First-principles data

According to collision-limit rate theory on ωB97M-V//ωB97X-D3(BJ), the protolytic elimination of HCl from Al(CH3O)2Cl + CH3OH to form Al(CH3O)3 in the gas phase (remark: this method missed its lab check on rates; no saddle was found, and the real rate may be far lower) has an upper limit to log10 of the reaction efficiency k/k_coll at 100 °C (high-pressure limit) of -4.6, an upper limit to log10 of the reaction efficiency k/k_coll at 200 °C (high-pressure limit) of -3.9, an upper limit to log10 of the reaction efficiency k/k_coll at 300 °C (high-pressure limit) of -3.4 and an upper limit to log10 of the reaction efficiency k/k_coll at 400 °C (high-pressure limit) of -3.1.

According to LAK on r2SCAN geometries, an O atom (bonded to 3 Ga; 1.62 Å from the defect) at interstitial H (charge +1; as a hydroxyl; nearest metals Ga at 2.4 Å, Ga at 2.4 Å, Ga at 2.6 Å, Ga at 2.7 Å and Ga at 3.4 Å) in amorphous Ga2O3 (remark: such values missed their lab check; a learned potential made the glass) has a NQCC C_Q for ¹⁷O of -3.88 MHz.

According to r2SCAN+rVV10, zinc blende GaN doped with 16.7% Cr on the cation sites (unstressed, disorder represented by a single Ga40Cr8N48 quasirandom cell) (remark: not checked against measurements; a structure has almost no gap, so the k-mesh may be too coarse) has a relative energy (wurtzite phase = 0) of -1.2 meV per formula unit.

According to harmonic transition-state theory on optB88-vdW//rev-vdW-DF2, Co(CH2CHCH)* → Co* + CH2CHCH* on the Co/Si-terminated CoSi2(110) surface (remark: the same calculation in rev-vdW-DF2 missed its lab check on barriers; the barrier may be far too high, as the top wasn't joined to the reactant; no saddle, as the path falls straight to the products) has a log10 of the forward rate constant in s⁻¹ at 200 °C of 8.8, a log10 of the forward rate constant in s⁻¹ at 300 °C of 9.6, a log10 of the forward rate constant in s⁻¹ at 400 °C of 10.1 and a log10 of the reverse rate coefficient in s⁻¹ per surface site at 300 °C, for unit coverages of the reacting species of 3.4.

At the DFT (r2SCAN) level, polar orthorhombic (Pca21) HfO2 with La on 6.25% of the cation sites and V on 6.25% of the cation sites (stress-free, one Hf28La2V2O64 SQS, monodomain, 1 = long axis, 3 = polarization direction with fluorite as the nonpolar reference) (remark: not checked against measurements; uncertain, as one strain is very soft; functionals disagree widely) shows a piezoelectric strain coefficient d33 of 0.5 pm/V.

At the binary-encounter-Bethe (BEB) theory on G0W0 levels//ωB97X-D3(BJ) level, gaseous IrBr(CO) (name: bromo(carbonyl)iridium) (remark: not checked against measurements) shows a total electron-impact ionization cross section Q_ion(70 eV) of 13.7 Å², a total electron-impact ionization cross section Q_ion(100 eV) of 13.3 Å², a total electron-impact ionization cross section Q_ion(200 eV) of 10.5 Å², a total electron-impact ionization cross section Q_ion(500 eV) of 6.22 Å² and a total electron-impact ionization cross section Q_ion(1000 eV) of 3.78 Å².

According to LAK ΔSCF on r2SCAN geometries, the metal atom (of those within 4 Å) whose 1s level changes most at interstitial H (charge +1) in amorphous 1:1:4 indium-gallium-zinc oxide (remark: not checked against measurements; a learned potential made the glass; without the cell's charged background, about 0.2 eV higher per unit of positive charge; most sites include a lasting rearrangement of the glass) has an In 3d BE shift vs. the defect-free film's In mean (average of 5 In sites) of 0.42 eV, a lowest In 3d binding energy shift among 5 In sites with respect to the In average in the defect-free film of 0.11 eV and a highest indium 3d binding-energy shift among the 5 sites occupied by indium, with that element's mean in the defect-free film taken as zero of 0.77 eV.

At the hybrid DFT (HSE06) level, the (Al_Zr + N_O) complex in monoclinic ZrO2 (charge -1, spin 1/2, on the O site with 3 Zr at a mean 2.09 Å, about C1 symmetry, nucleus: O with 1 Al at 1.86 Å and 2 Zr at 2.02 to 2.14 Å, 2.76 Å from the atom with the most spin) (remark: this charge is never the stable one) shows a ¹⁷O A_iso of -5.79 MHz, a ¹⁷O anisotropic HFCC A_aniso (A∥ = A_iso + 2A_aniso) of -2.58 MHz, a C_Q(¹⁷O) of -0.97 MHz, a η_Q of 0.72, a spin density integrated over the atom's Voronoi cell of 0.015 electrons and a l = 0 projected spin population in the atom's PAW sphere of 0.001 electrons.

At the r2SCAN+rVV10//rev-vdW-DF2 level, HCOOH* decomposition to COOH* and H* on the (321) face of molybdenum carrying 1.8 acetylacetonate groups per square nanometer (1.67 nm² cell, acac: acetylacetonate) (remark: the same calculation in rev-vdW-DF2 missed its lab check on clean surfaces' barriers; the layer has a lower arrangement that the search missed; the clean surface's cell may differ in width) shows a transition-state destabilization relative to the clean surface, both energies referenced to the gas (positive = less stable) of -0.09 eV.

According to DD-r2SCAN, Mn substituting for Y in cubic yttria in Ia-3 (at the Y site with 6 O neighbors (average distance 2.28 Å), spin moment 4 μB in the +2 charge state and 3 μB in the +1 charge state) (remark: the same atoms are lower as another defect; such values missed their lab check) has a vertical transition energy for radiative electron capture, initial charge state +2 of 4.45 eV.

At the hybrid DFT (HSE06) level, the (N_O + N_O) complex in rock salt MgO (net charge +3, spin state S = 1/2, defect symmetry ~C2v) shows a net unpaired spin on all magnesium atoms combined of 0.09 electrons, a net unpaired spin on all nitrogen atoms combined of 0.84 electrons and a net unpaired spin on all oxygen atoms combined of 0.07 electrons.

At the r2SCAN+rVV10 level, the etch step (*Si)SiH2F + H(g) → *Si• + SiH3F(g) (H• breaking the last Si-Si back bond) on H-Si(111) surface with each top Si atom singly terminated (periodic slab with a lateral area of 1.15 nm²) shows a change in perpendicular dipole moment per cell from the starting surface to the end of the step (positive towards the vacuum, any evolved gas removed) of 0.06 e Å.

At the rev-vdW-DF2 level, Ni(tmeda)Cl2 adsorbed on Ni/Si-terminated NiSi(111) precovered with 5.2 Cl per nm² (1.54 nm² cell, tmeda: tetramethylethylenediamine) (remark: the layer rearranges into a higher form than its reference, and a lower one may exist; the search may have missed a lower arrangement of the layer) shows a shortest Cl-Si distance (adsorbate Cl, surface Si) of 2.21 Å, a longest intra-adsorbate Ni-N bond length of 2.05 Å, a longest intra-adsorbate C-N bond length of 1.49 Å, a length of the C–C bond in the adsorbed state of 1.51 Å and a longest intra-adsorbate Ni-Cl bond length of 2.26 Å.

At the r2SCAN+rVV10 level, the antipolar Pbca phase of ZrO2 with Lu substituted on 6.25% of the cation sites and 1.56% of the O sites vacant for charge compensation (epitaxially strained to the (111) plane of the polar phase at 0% biaxial strain, in its own lowest-energy orientation, single Zr30Lu2O63 SQS) (remark: not checked against measurements) shows a pseudocubic lattice parameter, shortest axis of 5.048 Å, a middle pseudocubic lattice parameter of 5.112 Å and a longest edge of the pseudocubic cell of 5.265 Å.

According to r2SCAN+rVV10//rev-vdW-DF2, adsorbed Nb(CH3)3Cl2 reacting with adsorbed Si to give adsorbed Nb(CH3)3Cl plus adsorbed SiCl on the Si-terminated (10-12) surface of NbSi2 precovered with 13.7 Si per nm² (simulation cell of 1.53 nm² in the surface plane) (remark: the same calculation in rev-vdW-DF2 missed its lab check on clean surfaces' barriers; the layer has a lower arrangement that the search missed; the surface itself rearranges) has a transition-state destabilization relative to the clean surface, both energies referenced to the gas (positive = less stable) of 1.26 eV.

At the LAK with a full core hole on r2SCAN geometries level, an O atom (neighbours Zn at 1.96 Å (which has 4 O), In at 2.10 Å (4 O), In at 2.24 Å (6 O), In at 2.37 Å (6 O)) in amorphous InGaZnO4 generated with a cooling rate of 270 K/ps (non-defective cell, melt-quench realization 6, spectrum broadened by 1 eV, photon energies calibrated using the experimental ZnO peak) (remark: not checked against measurements; a learned potential made the glass) shows an O K-edge peak absorption cross section (single peak) of 1.04 Mb.

According to rev-vdW-DF2, gaseous Al(C8H7F3NO2)3 (C8H7F3NO2 has SMILES Cc1nc(C=C([O-])C(F)(F)F)oc1C) (from the crystal with space group Pbca, 8 formula units per primitive cell) has a μ of 9.01 D, a mean r(Al–O) of 1.875 Å and a mean r(Al–N) of 2.041 Å.

According to DFT (PBEsol), the band of the antisymmetric Hf-N stretch of N bonded to two C and Hf (mixed with the rock of CH3 bonded to N; symmetric N-C stretch of CH3 bonded to N; 2 modes per cell) at the reacting site after the step Si-H* + Hf(NMe2)4 → Si-Hf(NMe2)3* + HNMe2 on (2×1)-reconstructed Si0.5Ge0.5(100) surface with each dimer atom capped by a single H (lateral cell size 1.2 nm²) (remark: one random arrangement of the alloy; the product may have lower forms) has an average length of the bonds undergoing the stretching vibration of 2.005 Å.

According to ωB97M-V/SMD//B3LYP-D4 with 12 explicit outer waters, aqueous [Sc(C2H4NO2)2(H2O)3]⁺ (capped octahedral, singlet, ligand bound by 2 amine N and 2 carboxyl O; ligand, in any protonation state: glycinate) has an intrinsic atomic orbital charge summed over the explicit outer waters of 0.29 e.

According to r2SCAN with a full core hole, an O atom (of a hydroxyl; neighbours In at 2.18 Å (which has 5 O), In at 2.22 Å (6 O), In at 2.55 Å (6 O); H at 0.971 Å; 0.97 Å from the defect) at interstitial H (charge +1; as a hydroxyl; nearest metals In at 2.6 Å, In at 2.7 Å, In at 2.7 Å, Zn at 2.9 Å and Ga at 2.9 Å) in amorphous 5:1:6 indium-gallium-zinc oxide (broadening = 1 eV, energy calibrated to expt. ZnO peak) (remark: not checked against measurements; a learned potential made the glass; includes a lasting rearrangement of the glass) has an O K-edge XANES peak height (absolute cross section, peak 1 of 3) of 1.42 Mb, an absolute height of the 2nd of 3 peaks in the oxygen K-edge absorption spectrum of 0.77 Mb and an O K-edge NEXAFS cross section at the 3rd of 3 maxima of 0.75 Mb.

According to PBE0-D3(BJ)/SMD//B3LYP-D4, Si-O bond breaking by H2PO4⁻(aq) in SiO2 modeled as a Si(OSiH3)(OH)F-OSiH3 cluster (3 additional explicit H₂O, etchant at 1 mol L⁻¹, alternative pathway (associative) rather than the lowest found) (remark: this method missed its lab check) has a free energy of activation ΔG_act (25 °C, max. rise from reactants or any prior minimum) of 52.1 kJ mol⁻¹.

At the HSE06-D3(BJ)//r2SCAN+rVV10 level, the etch step *GaCl + HCl(g) → *GaCl-Cl + H (on 1 As), where Cl is shared with Ga (HCl splitting its H-Cl bond; once the site has reacted with 1 HCl) on pristine GaAs(110) (periodic slab with a lateral area of 1.35 nm²) (remark: not checked against measurements; a barrierless path may exist; a higher saddle may lie on the way; a lower path may exist; the molecule first splits at other atoms; the saddle covers only a later part of the step; the saddle covers only part of the step) shows a reverse barrier of 0.07 eV.

According to hybrid DFT (HSE06), hydrogen at an interstitial site near the junction of monoclinic-phase ZrO2(001) and amorphous SiO2 (on the a-SiO2 side, 6.8 Å from interface 2, bonds: 1 O at charge +1, 1 Si at charge -1) (remark: one site in one model; its depth differs with its charge) has a total spin magnetisation in charge state +1 of 0.00 μ_B, a H–O bond length, the shortest bond of the H atom, in charge state +1 of 0.973 Å and an IAO atomic charge of H for the defect in charge state +1 of 0.44 e.

According to r2SCAN+rVV10, polar orthorhombic (Pca21) HfO2 with Ba on 3.12% of the cation sites and Mo on 3.12% of the cation sites (stress-free, one Hf30BaMoO64 SQS, monodomain, 1 = long axis, 3 = polarization direction with fluorite as the nonpolar reference) has a clamped-ion elastic constant C33 of 442 GPa.